Simulation summary

We ran r²SCAN on Ti3B4C (space group #166) and found that its ρ_calc is 4.62 g/cm3, its energy relative to the most stable decomposition products is 8 meV per atom, its cohesive energy is 6.88 eV per atom and its DOS at EF is 0.11 per eV per atom. When the (021) facet of Y6N5 (space group #12) is calculated with r²SCAN, the specific surface energy is 1.51 J m⁻². We ran r²SCAN on Hf6CI12 (space group #148) and found that its net spin moment is 0.00 μB/atom. When calcium peroxide (space group #15) is calculated with HSE06, on the structure from r2SCAN, of the electrons alone, at long wavelengths, the optical birefringence from the HSE06 hybrid functional is 0.165 and the HSE06 refractive index is 1.739. Experimentally, CaO2 (tetragonal, I4/mmm) has a refractive index of 1.895 (at 589 nm). When the (130) surface of Sb2TeSe2 (space group Pnma) is calculated with r2SCAN+rVV10, the specific surface energy is 0.28 J m⁻². When LiAl2PS2 (space group #119) (temperature: 300) is calculated with r²SCAN, the lattice thermal conductivity along the most conductive direction at room temperature (BTE, r2SCAN) is 51.07 W/mK, the isotope-pure κph at room temperature, averaged over directions (BTE, r2SCAN) is 40.06 W/mK, the 4-phonon to total scattering rate ratio for heat-carrying modes (phonon BTE, r2SCAN, 300 K) is 10.7 %, the mean free path above which phonons carry half of the heat at room temperature (Boltzmann transport, r²SCAN) is 120.5 nm, the BTE-calculated LTC along the a axis at room temperature using r2SCAN is 51.07 W/mK and the κL along b at room temperature (r2SCAN, phonon BTE) is 51.07 W/mK. We ran r2SCAN+rVV10 on MgGa2Te2Se2 (space group #5) and found that its average volume per atom is 28.5 Å³ per atom. We ran r²SCAN on Tl2PbScIn3S8 (space group #12) and found that its E_form is -0.91 eV per atom. We ran G₀W₀@r2SCAN on MgBr2·6H2O (space group C2/m) (gap: G0W0) and found that its calculated smallest direct gap from G₀W₀, neglecting the electron–hole interaction is 7.58 eV. When Al8C5S2 (space group #164) is calculated with rev-vdW-DF2, the net spin moment is 0.00 μB/atom. We ran r²SCAN on Y3RuO6 (space group R-3) (remark: without scattering by spins) and found that its BTE-calculated LTC along the a axis at room temperature using r2SCAN is 8.34 W/mK, its κL along b at room temperature (r2SCAN, phonon BTE) is 8.34 W/mK, its c-axis lattice thermal conductivity at room temperature from the Boltzmann transport equation with r2SCAN is 6.23 W/mK, its isotope-pure κph at room temperature, averaged over directions (BTE, r2SCAN) is 7.66 W/mK and its lattice thermal conductivity along the most conductive direction at room temperature (BTE, r2SCAN) is 8.34 W/mK. We ran HSE on R-niobium pentoxide (temperature: 300) and found that its lattice thermal conductivity along the c axis at room temperature (BTE, HSE06) is 10.65 W/mK. Experiment gives Nb2O5 (amorphous) a thermal conductivity of 1.1 W/(m K) (film, 298 K, after heating to 500 C, picosecond thermoreflectance). We ran r2SCAN+rVV10 on KTlIn2TeSe3 (space group #4) and found that its bulk modulus K is 27 GPa. When Ca2YN2 (space group #166) is calculated with r2SCAN+rVV10, the shear modulus of elasticity is 21 GPa and the Young's modulus E is 57 GPa. When In3SeS3 (space group #160) is calculated with GGA-PBEsol, the average volume per atom is 22.8 Å³ per atom. When the (100) facet of TiSnF6 (space group #1) is calculated with r²SCAN (remark: may be polar), the specific surface energy is 0.27 J m⁻². We ran DD-r2SCANH with spin-orbit coupling on K2ReN3 (space group Cmcm) and found that its bandgap difference (lowest direct − fundamental, DD-r2SCANH) is 0.11 eV. We ran r²SCAN on Sn4WO11 (space group P-1) and found that its average volume per atom is 12.0 Å³ per atom. When wurtzite BeTe (space group P63mc) (temperature: 300) is calculated with Boltzmann equation in r2SCAN+rVV10, the r²SCAN+rVV10 κl,avg at room temperature is 64.5 W/mK, the lowest directional κL at room temperature (r2SCAN, phonon BTE) is 61.53 W/mK, the lattice thermal conductivity anisotropy ratio κ_max/κ_min at room temperature (BTE, r2SCAN) is 1.07, the average phonon linewidth-to-frequency ratio at room temperature from the Boltzmann transport equation with r2SCAN is 0.22 % and the fractional contribution of intermode tunnelling to κph at room temperature from the phonon Boltzmann equation in r2SCAN is 0.03 %. When the (11-20) facet of neodymium nitride (space group #160) is calculated with r2SCAN+rVV10 (remark: 4f levels left out), the ionisation energy is 3.15 eV. We ran GGA-PBEsol on the (110) surface of Sc3ZnN (space group Pm-3m) and found that its specific surface energy is 1.74 J m⁻². We ran r²SCAN on the (100) facet of chalcopyrite cadmium tin phosphide and found that its specific surface energy is 0.72 J m⁻². When Sn2IrO6 (space group #136) is calculated with r²SCAN (remark: the magnetic order is undecided), the maximum on-site magnetic moment is 0.48 μB, the μ0M is 0.00 T and the energy change from FM to the most stable non-FM ordering is -1 meV per magnetic atom. When Hf2Ta2O9 (space group #38) is calculated with r²SCAN, the E_form is -3.39 eV per atom.